Calculated properties

- Au4PbTi11 (Cc, #9), middle pair: HSE06 (remark: doubtful: it includes the strain energy of another functional's geometry) pair interaction energy (negative = attractive) -0.024 eV
- IrSi7Y4 (Cmcm, #63), far pair: PBEsol (remark: doubtful: the cell, or its vacuum, may be too small for this result) pair interaction energy (negative = attractive) 0.818 eV
- IrPd4Pt5Si5 (C2, #5), far pair: r2SCAN (remark: doubtful: the cells may differ in a second way, such as a distortion that only some of them made, so their differences needn't come from the stated change) pair interaction energy (negative = attractive) -0.148 eV
- C5PtTi7 (Cm, #8), far pair: PET-OMat-S (machine-learned potential) pair interaction energy (negative = attractive) 0.966 eV
- Ge9Ru6SiY4 (P-1, #2), close pair: r2SCAN pair interaction energy (negative = attractive) -0.003 eV
- Cd5RuTe6 (P1, #1), close pair: r2SCAN (remark: doubtful: it includes the strain energy of another functional's geometry) pair interaction energy (negative = attractive) -0.821 eV
- Ag3NbNi6Ti5 (Cm, #8), far pair: r2SCAN (remark: doubtful: it includes the strain energy of another functional's geometry) pair interaction energy (negative = attractive) -0.019 eV
- Ba3Mn3SSe8Zn3 (C2/m, #12), close pair: r2SCAN+rVV10 (remark: not the ground state; doubtful: it includes the strain energy of another functional's geometry) pair interaction energy (negative = attractive) -0.008 eV
- As14In2Te19 (P1, #1), far pair: PET-MAD-S 1.6+D3(BJ) (machine-learned potential) (remark: doubtful) pair interaction energy (negative = attractive) -0.190 eV
- C7NTa4Ti4 (Fdd2, #43), far pair: PET-OMat-S (machine-learned potential) pair interaction energy (negative = attractive) -0.008 eV
- AlC2Ge13 (Cm, #8), close pair: HSE06 (remark: doubtful: it includes the strain energy of another functional's geometry) pair interaction energy (negative = attractive) 0.751 eV
- In4NO7Sr2 (P1, #1), close pair: PET-OMat-S+D3(BJ) (machine-learned potential) pair interaction energy (negative = attractive) -0.285 eV